SiH3Cl on Co/Si-terminated CoSi(100) with 4.3 preadsorbed PF3 per nm² (1.17 nm² cell) was studied in rev-vdW-DF2 (remark: it may split as it lands), where its shortest adsorbate-to-substrate Si–Co bond distance equals 2.37 Å, its shortest adsorbate-to-substrate H–Co bond distance equals 1.52 Å, its d_max(Si-H) within the adsorbate equals 1.74 Å and its d(Si–Cl) in the adsorbate equals 2.09 Å.